DFT results

When the reaction O-H* + SiMe2(nBu)(NMe2) → O-SiMe2(nBu)* + HNMe2 (SiMe2(nBu)(NMe2) = butyl(dimethylamino)dimethylsilane) on a-Al2O3 slab with 7.2 surface OH per nm² (2.22 nm² cell) is calculated with rev-vdW-DF2//r2SCAN+rVV10 (remark: r2SCAN+rVV10 missed its lab check on barriers; a lower path may exist; one patch of a glass that a learned potential made; the slab has a lower form), the activation energy Ea referenced to the adsorbed state is 0.94 eV and the apparent barrier (transition state vs. separated reactants) is -0.31 eV. We ran ωB97M-V//ωB97X-D3(BJ) on the gas-phase dissociation SiMe(OH)3 → SiMe(OH)2 + OH (remark: not checked against measurements) and found that its BDE at 0 K is 5.85 eV. We ran r2SCAN+rVV10 on AlMe3 adsorbed on AlN(0001), with three F for every four top Al atoms (coverage 1.00 per nm², intact) (remark: not checked against measurements; the slab has an unscreened polarization field; counts from the monomer, though the vapour can be largely dimers; a bond of the surface opens) and found that its energy of adsorption, negative when adsorption is favorable is -3.49 eV. We ran rev-vdW-DF2 on CH3C overlayer on W(110) (1.14 nm² cell) (remark: the surface itself rearranges; at best metastable in rev-vdW-DF2; a forced packing, past saturation) and found that its E_form per adsorbate (mean, 12.3 nm⁻², reference states CH4(g), H2(g)) is 2.01 eV. When one H2 molecule in HfO2 in the amorphous state is calculated with r2SCAN+rVV10 (remark: not checked against measurements; a learned potential made the glass; for the intact gas, which may also react with the glass; in some cells the gas reacts beyond the saddle, or a lower path may be missing), the median of ETS − E_gas for permeation over 5 cells (TS: highest point of the easiest path through the glass, gas: free-gas reference state) is 1.94 eV, the ZPE-corrected permeation barrier (highest point on the lowest-barrier path through the glass, relative to the free gas, median of 5 cells) is 2.16 eV, the diffusion energy barrier ΔE_diff (top of the easiest pathway through the glass, with the lowest-energy site as zero), median value for 5 cells is 1.83 eV and the activation energy for diffusion with ZPE correction (peak of the most favourable route through the glass, measured from the lowest-energy site, median across 5 cells) is 1.87 eV. When an O atom (bonded to 4 Zn at 1.89 to 2.10 Å) in a-InGaZnO (In:Ga:Zn = 1:1:2) (defect-free, quenched sample 6) is calculated with r2SCAN with semicore states (remark: such values missed their lab check; a learned potential made the glass), the C_Q(¹⁷O) is -2.13 MHz. When e + CoI(CO) → I + Co(CO)+ + 2e (dissociative ionization, gas phase) is calculated with ωB97M-V//ωB97X-D3(BJ) (remark: not checked against measurements), the thermochemical threshold at 0 K is 10.08 eV. We ran r2SCAN on r2SCAN+rVV10 geometries on the reaction Si-C + NH3 → Si-NH2 + H-C of one molecule with one Si-C bond in hydrogenated amorphous silicon carbonitride (SiCN:H) with 21% H (modelled as Si46N32C26H28) (mean over 3 typical bonds) (remark: barely checked against measurements; the glass is a bond-switching model; this glass's gap and easiest reactions may be those of defects; probably about 0.2 eV too low, to judge by coupled cluster on molecules; many such bonds gave no path; at some sites a higher saddle may lie on the way; at some sites it includes the molecule's move from another atom, where it may react more easily) and found that its energy barrier relative to the most stable pre-reaction complex at the bond is 1.77 eV. We ran HSE06 on r2SCAN geometries on an In atom (bonded to 5 O; 3.95 Å from the defect) at interstitial H (charge -1; as a hydroxyl; nearest metals In at 2.5 Å, In at 2.6 Å, In at 2.6 Å, In at 2.7 Å and Zn at 3.4 Å) in a-InGaZnO (In:Ga:Zn = 5:1:3) (remark: such values missed their lab check, which had only other elements; a learned potential made the glass; it may ionize in a larger cell; metals trap two of the electrons, and in HSE06 such forms are almost never as stable as charge +1; includes a lasting rearrangement of the glass; the sign means little, as η is near 1) and found that its ¹¹⁵In nuclear quadrupole coupling constant (C_Q) is 251 MHz. When the reaction Mo(CH2CHCH)Cp(CO)2* → MoCp(CO)2* + CH2CHCH* on Mo(110) is calculated with RPBE//rev-vdW-DF2, the energy barrier for the surface reaction from the adsorbed initial state is 0.44 eV. When MoO2Cl2 adsorbed on a full inhibitor layer of ethanol (bound by EtOH → C2H5O* + ½ H2; 4.7 per nm²) on pristine Cu(111) (1.48 nm² cell) is calculated with r2SCAN+rVV10 (remark: the inhibitors move aside, over an unknown barrier), the d_min(O_molecule–Cu_surface) is 2.01 Å, the smallest separation between an Mo atom of the molecule and an O atom of an inhibitor is 2.00 Å, the z-position of the precursor Mo relative to the top heavy atom of the undisturbed layer is -0.6 Å and the net Bader charge on the adsorbed molecule is -0.79 e. We ran DFT-PBEsol on the Al adatom on the Al/Lu-terminated L1_2 Al3Lu(100) surface (ideal cut, lowest-energy termination) (remark: the same calculation in r2SCAN missed its lab check on pure metals' adatoms) and found that its Em is 0.07 eV and its activation energy Q for diffusion, formation plus migration, at exact stoichiometry and 300 °C is 1.26 eV. We ran DFT (r2SCAN) on a single Mo interstitial in H-free a-SiOC containing 9% C (Fermi level at mid-gap) (remark: not checked against measurements; the glass is a bond-switching model; no lower charge was tried) and found that its most stable charge state is 0.00 e. When an atom of sulfur in place of silicon at the coincidence boundary between (0001)-oriented ruthenium and the Si-terminated (111) face of CoSi2 (one solute atom per 0.86 nm², matched at 7:13 surface cells, rotated by 5.2°, Ru strained by 2% and 2%) is calculated with DFT (r2SCAN) (remark: this method missed its lab check; an idealized interface, with no sites tried inside the Ru; the conductor would break within itself first), the Rice-Wang embrittlement energy per solute atom, signed negative for embrittlers and positive for cohesion enhancers, solute ending up on the Ru fracture surface is -1.87 eV and the change in work of separation per unit area (solute on the Ru fracture surface) is -0.35 J/m². When H at the Σ5 (001) twist grain boundary in fcc Rh (one solute atom per 0.72 nm²) is calculated with RPBE (remark: the same calculation in r2SCAN missed its lab check), the energy change on moving the solute from an interstitial site in bulk Rh to the most stable segregation site is -0.23 eV. We ran DFT (r2SCAN) on platinum (Pt) (Fm-3m) (in shear on (001) along [110], other stresses relaxed) (remark: a lower, probably false magnetic state was set aside; past the first instability in r2SCAN) and found that its relative change in shear-plane spacing at 17.5% shear strain is 6.7 %. We ran HSE06 ΔSCF on r2SCAN+rVV10 geometries on a C atom (in C12H34N4Zr; bonded to 3 H and C; 1.3 Å above the adsorbate-free surface's top heavy atom; one of 3 alike) of reacted Zr(NEtMe)4 (turned into C12H34N4Zr (with H2 from the slab, on O)) on amorphous SiO2 with 4.1 OH per nm² (coverage 0.69 per nm²) (remark: its lab check passed, but had no case like this; one small patch, and a learned potential made the glass; the surface is metastable, as it has a lower form; other products may be lower) and found that its C 1s core ionization energy (relative to the vacuum level of the surface with no adsorbate, calibrated using one experimental peak) is 290.66 eV. When the reaction of adsorbed Ta(CH3O)5 with adsorbed H to form adsorbed Ta(CH3O)4 and adsorbed CH3OH on the Si-terminated (10-12) facet of TaSi2 is calculated with harmonic transition-state theory on optB88-vdW//rev-vdW-DF2 (remark: the same calculation in rev-vdW-DF2 missed its lab check on barriers; the saddle is only one stage's, and another may be higher; DFT didn't follow the whole path), the log10 of the forward rate coefficient in s⁻¹ per surface site at 200 °C, for unit coverages of the reactants is -4.1, the log10 of the forward rate coefficient in s⁻¹ per surface site at 300 °C, for unit coverages of the reactants is -1.2, the log10 of the forward rate coefficient in s⁻¹ per surface site at 400 °C, for unit coverages of the reactants is 0.9 and the log10 of the reverse rate coefficient in s⁻¹ per surface site at 300 °C, for unit coverages of the reacting species is -0.1. We ran ωB97M-V/SMD//B3LYP-D4 with 12 explicit outer waters on the reaction [Hf(C6H4O2)(OH)2(H2O)2](aq) ⇌ [Hf(C6H4O2)(OH)3(H2O)]⁻(aq) + H⁺(aq) (ligand, in any protonation state: catecholate) (remark: this method missed its lab check; the method's mean absolute error on like measurements is 1.6 log units) and found that its −log Ka at 25 °C is 5.5 and its standard Gibbs free energy of reaction at 25 °C is 31.5 kJ/mol. We ran scalar-relativistic r2SCAN on an isolated pair of neutral Mg and Fe atoms (lowest electronic state found, spin-unrestricted) and found that its net number of unpaired electrons at 0.45 Å is 0.00, its net number of unpaired electrons at 0.5 Å is 0.00, its net number of unpaired electrons at 0.6 Å is 0.00, its net number of unpaired electrons at 0.7 Å is 0.00, its net number of unpaired electrons at 0.8 Å is 0.00 and its net number of unpaired electrons at 0.9 Å is 0.00. We ran HSE06 ΔSCF on r2SCAN geometries on a Ga atom (neighbours O at 1.79, 1.85, 1.86 and 1.89 Å; nearest metal Zn at 2.83 Å; 3.77 Å from the defect) at interstitial H (charge +1; as a hydroxyl; nearest metals Ga at 2.4 Å, Zn at 2.4 Å, Zn at 2.5 Å, Zn at 2.8 Å and Ga at 2.9 Å) in InGaZnO4 in the amorphous state (remark: not checked against measurements; a learned potential made the glass; without the cell's charged background, about 0.2 eV higher per unit of positive charge) and found that its EB(Ga 2p) − ⟨EB(Ga 2p, defect-free film)⟩ is 0.42 eV. We ran DFT (LDA) on halite-type GaN with scandium replacing 58.3% of the host cations (stress-free, one quasi-random Sc28Ga20N48 cell) (remark: the same calculation in r2SCAN+rVV10 missed its lab check) and found that its relative energy with respect to the wurtzite phase is -0.5 meV per formula unit. When a vacancy of Ge next to a vacancy of O in rutile GeO2 (P42/mnm) (charge -1, spin 1/2, about Cs symmetry, nucleus: Ge with 6 O at 1.75 to 1.99 Å, 4.3 Å from the atom with the most spin) is calculated with hybrid DFT (HSE06), the ⁷³Ge quadrupolar coupling constant is 25.4 MHz, the nuclear quadrupole coupling asymmetry η is 0.79 and the Voronoi spin population of the atom is -0.001 electrons. We ran DFT (r2SCAN) on a Ga atom (neighbours O at 1.88, 1.93, 1.96 and 2.02 Å; H at 1.60 Å; nearest metal Ga at 2.80 Å; 1.6 Å from the defect) at an O vacancy holding one H (charge -1; as H on metal; the missing O was bonded to 1 In and 2 Ga; nearest metals In at 1.6 Å, Ga at 1.7 Å, Ga at 2.0 Å, Zn at 3.4 Å and In at 3.8 Å) in a-InGaZnO (In:Ga:Zn = 1:2:1) (remark: such values missed their lab check; a learned potential made the glass; metals trap two of the electrons, and in HSE06 such forms are almost never as stable as charge +1; the sign means little, as η is near 1) and found that its C_Q(⁷¹Ga) is -25.3 MHz and its asymmetry parameter of the nuclear quadrupole interaction is 0.96. We ran ωB97M-V/SMD//B3LYP-D4 with no outer waters on [GeF5(OH)]²⁻(aq) + HF(aq) ⇌ [GeF6]²⁻(aq) + H2O (remark: not checked against measurements, and ωB97M-V/SMD's mean absolute error on binding constants is 8.1 log units) and found that its log K at 25 °C is 8.4 and its standard Gibbs free energy of reaction at 25 °C is -48.0 kJ/mol. We ran r2SCAN+rVV10 on an isolated slab with 6 metal-atom layers built from bulk Fm-3m ZrO2 in the (100) orientation (bare, held to its symmetry) (remark: not checked against measurements; keeps its phase only while its symmetry is held) and found that its layer-resolved ECoN averaged over both slab faces, cation layer 1 from the surface is 5.3, its layer-resolved ECoN averaged over both slab faces, cation layer 2 from the surface is 7.7 and its layer-resolved ECoN averaged over both slab faces, cation layer 3 from the surface is 7.9. We ran DD-RSH-CAM on Ni on Al's site in ScAl7N8 (Cm) (an ordered alloy, on the 2a site with 4 N neighbours at a mean 1.91 Å) (remark: this method missed its lab check on levels) and found that its zero-phonon transition energy for electron capture by the q = 0 defect is 3.91 eV, its relaxation energy for electron capture in charge state 0 is 0.85 eV, its mean phonon energy ħω for electron capture at q = 0 is 84 meV, its Huang–Rhys factor S (lower bound, electron capture, q = 0) is 10.1, its classical barrier for nonradiative electron capture in the 0 charge state is 2.76 eV and its luminescence peak if a centre of charge 0 captures an electron radiatively is 3.06 eV. When interstitial C at the coincidence interface of Al3Sc(111) with Si-terminated 3C-SiC(111) (one solute atom per 1.16 nm², matched at 4:13 surface cells, rotated by 13.9°, SiC strained by 4.1% and 4.1%) is calculated with DFT (r2SCAN) (remark: this method missed its lab check; an idealized interface, with no sites tried inside the SiC; the conductor would break within itself first; includes a transfer of charge that parted faces wouldn't have), the Rice-Wang ΔW_sep per solute, solute retained on the cleaved SiC surface (< 0 embrittling) is 1.03 eV and the solute-induced change in the work of separation per unit area, with the solute left on the SiC fracture surface is 0.14 J/m². We ran a collision-limit estimate on r2SCAN-D4//PBE0-D3(BJ) on the gas-phase reaction InH2(OiPr) → InH2 + OiPr (remark: not checked against measurements) and found that its log10 of the upper limit to the high-pressure-limit rate constant (s⁻¹) at 200 °C is -16.4, its log10 of the upper limit to the high-pressure-limit rate constant (s⁻¹) at 300 °C is -10.4 and its log10 of the upper limit to the high-pressure-limit rate constant (s⁻¹) at 400 °C is -6.1. When the 180° domain wall on the (10-10) plane in wurtzite InN (the zigzag inversion boundary IDB*, at +2% biaxial strain across the polar axis) is calculated with LDA on r2SCAN+rVV10 geometries (remark: not checked against measurements; one structure has almost no gap), the domain wall formation energy (DWE) is 200.7 mJ/m² and the activation energy per unit area for moving the entire domain wall one step is 295.8 mJ/m². We ran B3LYP-D4/C-PCM on the fourth transition state in the aqueous cleavage of the Si-O bond of SiF3-OSi(CH3)3 (a cluster model of a silylated oxide or low-k film) by F⁻ (3 further explicit waters, etchant at 1 mol/L, associative path; at this point: Si-O breaks) and found that its Si-O bond distance (bond to the leaving group) is 2.906 Å and its magnitude of the imaginary wavenumber is 56 cm⁻¹. We ran r2SCAN+rVV10//rev-vdW-DF2 on the reaction Ru(tmm)(CO)3(g) + SiH3N(CH3)2(g) → RuSi(s) + CH3NCH2(g) + 4/3 CH3CCH(g) + 3 CO(g) + 7/3 H2(g) (tmm: trimethylenemethane) (remark: this method missed its lab check, putting depositions too far uphill) and found that its ZPE-uncorrected reaction energy (electronic energies only) is 4.88 eV, its reaction free energy at 200 °C with each gas at 1 bar is 0.49 eV, its reaction free energy at 300 °C with each gas at 1 bar is -0.31 eV and its reaction free energy at 400 °C with each gas at 1 bar is -1.11 eV.